Calculated properties

With PBE, we obtain for CoPtNi2Al4 in I4/mmm, No. 139 ((001)-plane biaxial strain: -1.5%, cell clamped out of plane) a net magnetization of 0.1 μB per atom.